Ni3AuC (Pm-3m, No. 221) by GAM → density of states N(E) averaged over approximately E_F ± 0.4 eV 0.846 states/eV per atom, spin polarisation near the Fermi level -13.72 %, maximum site-projected spin moment 0.229 μ_B
CoRh2Pd12 (C2/m, No. 12) by r²SCAN+rVV10 (remark: doubtful: the cells may be in different spin or electronic states, so their differences needn't come from the stated change) → density of states N(E) averaged over approximately E_F ± 0.4 eV 1.158 states/eV per atom